| crystal | symmetry | system | theory | remark | result |
|---|---|---|---|---|---|
| GaTaO4 | Pnc2 | neutral Ga-on-Ta antisite, 24-atom cell | DD-RSH-CAM | - | calculated occupied-unoccupied gap 4.115 eV; net spin magnetization integrated over the cell 2 μ_B; largest local magnetic moment (spin contribution) 0.870 μ_B |
| Sc5PSe4 | I4/m, tetragonal | - | HSE03 | - | D(E) averaged from about 0.2 eV below to about 0.2 eV above EF 0.384 states/eV per atom |
| ordered HfS0.5Te1.5 | C2/m, monoclinic | - | rev-vdW-DF2 | doubtful: it includes the strain energy of another functional's geometry | formation enthalpy -1.0 eV/atom |
| V7Co | Im-3m, cubic | vanadium-site Zr (next to 8 V), 1 out of 28 | HSE | - | D(E) averaged from about 0.4 eV below to about 0.4 eV above EF 0.888 states/eV per atom |
| PtTeCl2 | P-1, triclinic | - | rVV10 | - | modulus of rigidity (Hill average) 15.27 GPa; E_VRH 39.11 GPa; Poisson's ratio (Hill) 0.281 |
| Sn11Si | C2 | - | SCAN0 | - | onset energy of strong light absorption (abs. coeff. 10/μm) 1.428 eV; reflectivity R(λ = 589 nm) 58.48 %; refractive index at a wavelength of 589 nm 6.311; extinction coefficient k at 589 nm 2.712; refractive index at a wavelength of 193 nm 0.797; extinction coefficient k at 193 nm 2.557 |
| RbMo3S3 | P6_3/m, hexagonal | Rb-site K, 1 out of 4 | r²SCAN | - | calculated occupied-unoccupied gap 0.000 eV |
| A15 Cr3Rh | - | Cr-site Be, 1 out of 24 | GGA-PBEsol | doubtful: the cells may differ in a second way, such as a distortion that only some of them made, so their differences needn't come from the stated change | substitutional energy -0.2 eV |
| Mg2SeI2 | - | Cl substituting for Se in a sheet, 1 in 9 | HSE | - | calculated largest energy gap near the Fermi level 3.333 eV; largest local magnetic moment (spin contribution) 0.033 μ_B |
| Ge5Si | P2_1, monoclinic | - | r²SCAN | - | calculated largest energy gap near the Fermi level 0.289 eV; calculated occupied-unoccupied gap 0.289 eV |
| Sc4ZrPd5 | P4/mmm | - | GGA-PBEsol | - | D(E) averaged from about 0.2 eV below to about 0.2 eV above EF 0.768 states/eV per atom |
| Ca2Rh3Pt | R-3m, rhombohedral | Ca-site Sr, 1 out of 8 | SCAN | doubtful: it includes the strain energy of another functional's geometry | substitutional energy 0.6 eV |
| GeSeTe | P3m1 | sheet, 4 layers | r2SCAN+D3(BJ) | - | mean nearest-neighbour distance 2.652 Å; thickness d from the bottommost to the topmost atom 22.93 Å; average spacing between neighboring layers 6.553 Å |
| Ba2Sr2Ca3 (100) surface | P-1, triclinic | film thickness 7.7 Å | GGA-PBEsol | - | surface energy 0.5 J/m2 |
| InRhF6 | C2/m, monoclinic | - | r2SCAN+D3(BJ) | - | volume per atom 13 A^3/atom |
| Cd4ZnS3Se2 | Cm, monoclinic | - | HSE | - | minimum interatomic distance 2.356 Å |